Calculated properties

formula & space group & theory & result \\
\hline
hexagonal perovskite Ba$_5$Nb$_4$O$_{15}$ & - & DD-RSH-CAM with spin-orbit coupling & theoretical excess of the least direct gap over the band gap by DD-RSH-CAM 0.02 eV \\
Sr$_2$PtGe$_2$ & Immm, no. 71 & DFT (r2SCAN) & formation energy -0.79 eV per atom \\